* orthorhombic CaRhBi [Pnma, orthorhombic]: HSEsol electronic density of states near the Fermi level (within about 0.4 eV) 0.454 states/eV per atom